DFT results

Hf(NEtMe)4 adsorbed on α-quartz SiO2(0001) with 9.7 geminal silanols per nm², coverage 0.70 per nm², reacted: HfC12H33N4 (with H from the surface, on O), 1 C-H bond opened and 1 N-H bond formed / HSE06-D3//r²SCAN+rVV10 (remark: the same calculation in r2SCAN+rVV10 missed its lab check; other products may be lower) / reaction energy for chemisorption from the gas, with reaction at the surface (negative = exothermic) -1.90 eV
AlEt3 adsorbed on bare Si(100), with buckled dimers (p(2×2)), coverage 0.85 per nm², reacted: split into AlC4H10 (on Si) and C2H5 (on Si), 1 Al-C bond opened / ωB97M-V//r²SCAN+rVV10 (remark: the same calculation in r2SCAN+rVV10 missed its lab check; counts from the monomer, though the vapour can be largely dimers; other products may be lower) / reaction energy for chemisorption from the gas, with reaction at the surface (negative = exothermic) -3.30 eV